Computed values

Task: estimate the DFT (r2SCAN) result for GeV2S4(1 0 0) surface in Fd-3m.
Answer: work function 4.74 eV

Task: estimate the r2SCAN+U result for CuCoScF7 in P-1.
Answer: ΔEf -2.95 eV atom⁻¹

Task: estimate the DFT (r2SCAN) result for Zr3MoN6 in Pnma.
Answer: ΔEf -1.33 eV atom⁻¹

Q: What does DFT (r2SCAN) give for Sc2Ta3Ir5 in P-3m1?
A: The ρ_calc is 14.86 g/cm^3, the energy above the convex hull of competing phases is 246 meV/atom, the E_coh is 7.35 eV atom⁻¹ and the electronic DOS g(EF) is 0.92 per eV per atom.

Task: estimate the r2SCAN+rVV10 result for InGa3S6 in P1.
Answer: ΔEf -0.79 eV atom⁻¹

Task: estimate the DFT (PBEsol) result for ZrTi3Mn8(11-21) surface in P3m1 (spin-unpolarized).
Answer: specific surface energy 3.21 J m-2

Q: What does DFT (r2SCAN) give for ScIn(BO3)2 in R-3?
A: The elastic shear modulus is 82 GPa and the tensile modulus is 214 GPa.

Task: estimate the DFT (r2SCAN) result for Ba3SrO3 in P63/mmc.
Answer: ΔEf -2.26 eV atom⁻¹

Q: What does DFT (r2SCAN) give for TiAlSi2C3N(11-20) surface in P3m1?
A: The E_vac − E_VBM is 4.98 eV.

Task: estimate the DFT (r2SCAN) result for Li4Ga3AlGe4 in P-4m2.
Answer: ΔEf -0.34 eV atom⁻¹

Q: What does r2SCAN+rVV10 give for TiRuTeO7 in P21/c?
A: The ΔEf is -1.79 eV atom⁻¹.

Q: What does r2SCAN+rVV10 give for CaAc2AgAs3 in R3m?
A: The ΔEf is -1.35 eV atom⁻¹.

Task: estimate the r2SCAN+U result for NiPdF4 in P-421m.
Answer: volume per atom 12.6 Å3/atom

Q: What does DFT (r2SCAN) give for Ba2LaTc2O6N in I4/mmm?
A: The net magnetic moment μ is 0.00 Bohr magnetons per atom.

Q: What does DFT (r2SCAN) give for Na2SiH6 in P-3m1?
A: The net magnetic moment μ is 0.00 Bohr magnetons per atom.

Q: What does r2SCAN+rVV10 give for BiCuInSe4 in Imma?
A: The volume per atom is 25.1 Å3/atom.

Q: What does DFT (r2SCAN) give for Pb2HgF6(1 3 1) surface in Cmce?
A: The specific surface energy is 0.30 J m-2.

Q: What does r2SCAN+U give for CuRuO3 in Im-3?
A: The bulk modulus B0 is 239 GPa.

Task: estimate the DFT (r2SCAN) result for Sr3O2(SO4) in P-1.
Answer: volume per atom 16.5 Å3/atom

Task: estimate the r2SCAN+U result for Cu3CdO4 in Pm-3n.
Answer: largest site-resolved magnetic moment 0.60 μB, Js 0.00 T and E(lowest non-FM order) − E(FM) -70.2 meV per magnetic atom

Q: What does DFT (r2SCAN) give for Ba2PF in C2/c?
A: The volume per atom is 30.5 Å3/atom.

Q: What does DFT (r2SCAN) give for HfAl4GeSb in Pmm2?
A: The energy above the convex hull of competing phases is 184 meV/atom, the E_coh is 4.02 eV atom⁻¹ and the electronic DOS g(EF) is 0.38 per eV per atom.

Q: What does r2SCAN+U+rVV10 give for TiTaF7 in Pnnm?
A: The volume per atom is 13.0 Å3/atom.

Task: estimate the r2SCAN+rVV10 result for BiCu4O3 in P-1.
Answer: net magnetic moment μ 0.00 Bohr magnetons per atom

Q: What does r2SCAN+rVV10 give for CrTeI in F-43m?
A: The net magnetic moment μ is 0.00 Bohr magnetons per atom.

Q: What does r2SCAN+rVV10 give for BiSbS3 in R3m?
A: The elastic shear modulus is 22 GPa and the tensile modulus is 54 GPa.

Q: What does r2SCAN+U give for Ti3SiO6 in Cmcm?
A: The ΔEf is -3.05 eV atom⁻¹.

Q: What does DFT (r2SCAN) give for Be4AlO4N in P1?
A: The elastic shear modulus is 137 GPa and the tensile modulus is 337 GPa.

Task: estimate the DFT (r2SCAN) result for BaIn2Se4 in I422.
Answer: ΔEf -1.24 eV atom⁻¹

Q: What does DFT (r2SCAN) give for Li3NbO4 in C2/m?
A: The ρ_calc is 3.44 g/cm^3, the energy above the convex hull of competing phases is 14 meV/atom and the E_coh is 5.43 eV atom⁻¹.

Q: What does r2SCAN+DMFT at 600 K give for CaVN2 in P4/nmm (double counting: following, bands: r2scan, kelvin: 600)?
A: The magnetic-ion contribution to the states at the poorer edge of the DMFT gap (0 if there is no gap or a wide band sets it) is 0.00 %.

Q: What does DFT (r2SCAN) give for BaZn2AsP in Pnma?
A: The net magnetic moment μ is 0.00 Bohr magnetons per atom.